rhombohedral CsInBr3 [R-3, #148] | HSE06 | computed smallest valence-to-conduction band gap at the same k-point 1.834 eV
C4H8N3O4As [P1], at 1 GPa | rVV10 (remark: doubtful) | hole effective mass (harmonic mean over directions) 4.420 m_e
cubic MoCo2Al [Fm-3m, #225] | r2SCAN | DOS within ~0.2 eV of EF 0.539 states/eV per atom | average Fermi velocity 3.157 10⁵ m/s | spin polarization around the Fermi energy 95.50 % | max. atomic spin moment ms 1.375 μ_B
AgAl6Sn [P4/mmm] | r2SCAN (remark: doubtful) | DOS within ~0.2 eV of EF 0.395 states/eV per atom
orthorhombic SnBrI [Pnma, #62] | LDA | K0 20 GPa
Sn2Pb3Si3 [Amm2], +0.75% biaxial strain in the (001) plane | AM05 (remark: doubtful: the k-mesh, or the interpolation on it, may be too coarse) | DOS within ~0.2 eV of EF 0.139 states/eV per atom
monoclinic C2H12Ga2N2 [P2_1/c, #14], at 2 GPa | rVV10 (remark: without LO-TO splitting) | maximum zone-center phonon frequency (no LO-TO splitting) 3302 cm^-1
CoPt4Ni3Si4 [Pm], +3% biaxial strain in the (001) plane, other dimensions held | SevenNet-0 (machine-learned potential) | total energy per atom referenced to zero strain 28.80 meV per atom | average in-plane normal stress (+ tensile, − compressive) 10.89 GPa
monoclinic Rh2Co [C2/m, #12] | r2SCAN | DOS within ~0.2 eV of EF 1.102 states/eV per atom | spin polarization around the Fermi energy 0.66 % | max. atomic spin moment ms 2.129 μ_B
monoclinic Ta2Se3 [P2_1/m, #11], under biaxial strain of +1.5% in the (100) plane, other dimensions fixed | HISS | computed band-gap energy 0.0 eV
monoclinic SrPdAl2 [P2_1/m, #11] | PET-OMat-S (machine-learned potential) | Debye temperature (elastic) 301.6 K
rhombohedral CoB2PbO6 [R-3, #148], keeping the CoB2SnO6 lattice | r2SCAN (remark: doubtful: the cells may be in different spin or electronic states, so their differences needn't come from the stated change) | computed band-gap energy 0.0 eV
tetragonal AgAlSiTe4 [I-4, #82], +1.6% [001] uniaxial strain | HSE06 | computed smallest valence-to-conduction band gap at the same k-point 2.441 eV | hole effective mass (harmonic mean over directions) 0.335 m_e | total energy per atom referenced to zero strain 0.701 meV per atom | uniaxial stress σ (positive in tension) 0.462 GPa
tetragonal Cs2HI [P4/mbm, #127], biaxially strained by +0.5% in the (001) plane | r2SCAN | out-of-plane strain ε⊥ for the (001) orientation -0.167 %
orthorhombic ordered SnZnSe0.5Te1.5 [Cmmm, #65] | HSE06 | computed band-gap energy 0.0 eV
orthorhombic Zn2GaMg [Pmma, #51], +2% [001] uniaxial strain | MS-PBEl | computed band-gap energy 0.0 eV
rhombohedral ordered Cd0.25Hg0.75Te [R3m, #160] | r2SCAN | cell volume per atom 36 Å3/atom
tetragonal Pt5SnSb [P4/mmm, #123] | optPBE-vdW | DOS within ~0.2 eV of EF 0.472 states/eV per atom
hexagonal HfNi7 [P-6m2, #187] | r2SCAN | elastic stiffness constant C13 144.7 GPa | elastic stiffness constant C33 317.8 GPa | elastic stiffness constant C44 56.33 GPa | max. atomic spin moment ms 0.733 μ_B | νH 0.358 | longitudinal wave speed cL in a polycrystal 5.189 km/s
orthorhombic Ta4Co3Ni [Amm2, #38] | PET-OMat-S (machine-learned potential) | heat of formation -0.2 eV/atom
orthorhombic TaW5Mo [Fmm2, #42], biaxially strained by -3% in the (001) plane | EAM (force field) | cell volume per atom 16 Å3/atom
rhombohedral BaRa2Al3Si3H3 [R3, #146] | revPBE0 | computed band-gap energy 1.9 eV
orthorhombic ordered Ba0.5Sr0.5MgZnN2 [Amm2, #38] | r2SCAN | DOS within ~0.2 eV of EF 0.091 states/eV per atom
tetragonal MnPt3Ni12 [P4/mmm, #123] | LDA | total magnetic moment per atom 0.7 μB/atom